First-principles data

ZrW2/c-BN(110) by r2SCAN with HSE06 band edges (remark: this method failed its lab check) => Schottky barrier to the conduction band 3.07 eV, Schottky barrier to the valence band 2.71 eV
NbIr/SiGe(001) by r2SCAN with HSE06 band edges (remark: this method failed its lab check) => Schottky barrier to the conduction band 0.66 eV, Schottky barrier to the valence band 0.38 eV
Ru(0001) in contact with Nb2O5(110) by r2SCAN+rVV10 with HSE06 band edges => Schottky barrier to the conduction band 0.97 eV
RuO2(110)/ML SnS junction by r2SCAN+rVV10 with HSE06 band edges (remark: the sheet didn't stay whole; this method failed a lab check: a barrier's change between two contacts, against spectra) => Schottky barrier to the conduction band 1.19 eV, Schottky barrier to the valence band 0.948 eV
amorphous Ta0.9Zr0.1O2.45 on 4H-SiC by r2SCAN with hybrid band edges (remark: a learned potential made the glass; this method failed a lab check: barrier for electrons) => CBO (Ta0.9Zr0.1O2.45 relative to 4H-SiC) 0.19 eV
LaSn3 on c-BN(110) by r2SCAN with HSE06 band edges (remark: this method failed its lab check) => Schottky barrier to the conduction band 2.25 eV, Schottky barrier to the valence band 3.53 eV
film of I4/mmm TiH2(112) on Fm-3m GeTe(100) by r2SCAN+rVV10 with HSE06 band edges (remark: this method failed a lab check: a barrier's change between two metals on one substrate) => Schottky barrier to the conduction band 0.16 eV, Schottky barrier to the valence band 0.12 eV
film of P4/nmm PaAs2(001) on C2/m Al2O3(100) by r2SCAN+rVV10 with HSE06 band edges (remark: this method failed a lab check: a barrier's change between two metals on one substrate) => Schottky barrier to the conduction band 3.53 eV, Schottky barrier to the valence band 3.11 eV
CaAg/6H-SiC(000-1) by r2SCAN with HSE06 band edges (remark: this method failed its lab check) => Schottky barrier to the conduction band 2.51 eV, Schottky barrier to the valence band 0.40 eV
Fd-3m NdMg2(111) on R-3c InF3(0001) by r2SCAN+rVV10 with HSE06 band edges (remark: this method failed a lab check: a barrier's change between two metals on one substrate; 4f levels left out) => Schottky barrier to the conduction band 0.14 eV, Schottky barrier to the valence band 6.30 eV
Rh(100)/ML MoTe2 junction by r2SCAN+rVV10 with HSE06 band edges (remark: this method failed a lab check: a barrier's change between two contacts, against spectra) => Schottky barrier to the conduction band 0.804 eV, Schottky barrier to the valence band 0.572 eV
Hf/ZnS(110) by r2SCAN with HSE06 band edges (remark: this method failed a lab check: a barrier's change between two contacts on one III–V crystal; this method failed a lab check: a barrier's change between two nitrides or other such compounds on Si or Ge) => Schottky barrier to the conduction band 0.85 eV, Schottky barrier to the valence band 2.50 eV
Mo(110) on Ta3N5(011) (pseudobrookite structure) by r2SCAN+rVV10 with HSE06 band edges => Schottky barrier to the conduction band 0.31 eV
film of P63/mmc V2AlC(0001) on C2/m Sb2AsS2(20-1) by r2SCAN+rVV10 with HSE06 band edges (remark: this method failed a lab check: a barrier's change between two metals on one substrate) => Schottky barrier to the conduction band 0.38 eV, Schottky barrier to the valence band 0.23 eV
C49-TiSi2/Si(001), with segregated La by r2SCAN with HSE06 band edges (remark: this method failed its lab check) => Schottky barrier to the conduction band 0.07 eV, Schottky barrier to the valence band 1.05 eV
TaPd2 on AlAs(001) by r2SCAN with HSE06 band edges (remark: this method failed its lab check) => Schottky barrier to the conduction band 0.77 eV, Schottky barrier to the valence band 1.22 eV
amorphous SiO2 on Ga2AsP by r2SCAN with hybrid band edges (remark: a learned potential made the glass; this method failed its lab check) => CBO (SiO2 relative to Ga2AsP) 3.766 eV, VBO (hole barrier) 4.249 eV
ScZn12/GaP(110) by r2SCAN with HSE06 band edges (remark: this method failed its lab check) => Schottky barrier to the conduction band 1.08 eV, Schottky barrier to the valence band 1.15 eV
film of R-3m Bi4Se3(0001) on Cmcm BaPdS2(110) by r2SCAN+rVV10 with HSE06 band edges (remark: this method failed a lab check: a barrier's change between two metals on one substrate) => Schottky barrier to the conduction band 0.51 eV, Schottky barrier to the valence band 0.70 eV
Sc3CoC4/3C-SiC(001) by r2SCAN with HSE06 band edges (remark: this method failed its lab check) => Schottky barrier to the conduction band 0.39 eV, Schottky barrier to the valence band 1.83 eV
amorphous Zr0.8Sc0.2O1.9 on GaN by r2SCAN with hybrid band edges (remark: a learned potential made the glass; this method failed a lab check: barrier for electrons) => CBO (Zr0.8Sc0.2O1.9 relative to GaN) 1.531 eV
FeCo2Ga on 6H-SiC(0001) by r2SCAN with HSE06 band edges (remark: this method failed its lab check) => Schottky barrier to the conduction band 0.93 eV, Schottky barrier to the valence band 1.98 eV
PdSi/Si(111), with segregated In by r2SCAN with HSE06 band edges (remark: this method failed its lab check) => Schottky barrier to the conduction band 0.71 eV, Schottky barrier to the valence band 0.41 eV
Hf5Si3/Si(111), with segregated In by r2SCAN with HSE06 band edges (remark: this method failed its lab check) => Schottky barrier to the conduction band 0.40 eV, Schottky barrier to the valence band 0.72 eV
film of Pm-3m TiIr3(111) on P-31m PbSb2O6(11-20) by r2SCAN+rVV10 with HSE06 band edges (remark: this method failed a lab check: a barrier's change between two metals on one substrate) => Schottky barrier to the conduction band 0.90 eV, Schottky barrier to the valence band 2.32 eV
WRh3/AlGaN2(10-10) by r2SCAN with HSE06 band edges (remark: this method failed its lab check) => Schottky barrier to the conduction band 2.21 eV, Schottky barrier to the valence band 1.98 eV
ScIn3/Ga2AsSb(001) by r2SCAN with HSE06 band edges (remark: this method failed its lab check) => Schottky barrier to the conduction band -0.18 eV, Schottky barrier to the valence band 0.59 eV
Fm-3m NdS(100) on I4/mcm Ba3TiS5(001) by r2SCAN+rVV10 with HSE06 band edges (remark: this method failed a lab check: a barrier's change between two metals on one substrate; 4f levels left out) => Schottky barrier to the conduction band 0.30 eV, Schottky barrier to the valence band 1.90 eV
Nb(110) in contact with polar orthorhombic hafnia-structured HfO2(210) by r2SCAN+rVV10 with HSE06 band edges => Schottky barrier to the conduction band 1.81 eV
Fm-3m HfN(100) on R-3m CuAlO2(01-12) by r2SCAN+rVV10 with HSE06 band edges (remark: this method failed a lab check: a barrier's change between two metals on one substrate) => Schottky barrier to the conduction band 0.89 eV, Schottky barrier to the valence band 2.61 eV
Pt(111) in contact with SrMoO4(001) by r2SCAN+rVV10 with HSE06 band edges => Schottky barrier to the conduction band 1.55 eV
YIr/Si(110) by r2SCAN with HSE06 band edges (remark: this method failed its lab check) => Schottky barrier to the conduction band 0.42 eV, Schottky barrier to the valence band 0.70 eV